First-principles data

Crystal; Symmetry; System; Method; Remark; Result
gaseous Rh(CO)2(NO)⁺; -; doublet, cation of: dicarbonyl(nitrosyl)rhodium; ωB97X-D3(BJ); -; "zero-point energy 0.628 eV; harmonic frequency of the softest vibrational mode 55 cm⁻¹; highest ν_harm 2303 cm⁻¹"
AlF3 bulk; R-3c; etch reaction AlF3(s) + 2 H(Me2amd)(g) → AlF(Me2amd)2(g) + 2 HF(g) (Me2amd = N,N'-dimethylacetamidinate); ωB97M-V//r2SCAN+rVV10; only r2SCAN+rVV10 has a lab check's verdict; ΔE_rxn per atom removed (overall reaction) 3.47 eV